Computed values

Crystal, System, Functional, Remark, Fraction of the CBM probability density in layer 1 from the bottom [%], Fraction of the CBM probability density in layer 2 from the bottom [%], Fraction of the CBM probability density in layer 3 from the bottom [%], Fraction of the CBM probability density in layer 4 from the bottom [%]
few-layer WSe2 (N = 4) stacked as AbA–BaB–AcA–CaC, "stacking order: bottom → top, anions: uppercase", HSE06 on r2SCAN+rVV10 geometries, not checked against measurements, 22, 41, 27, 11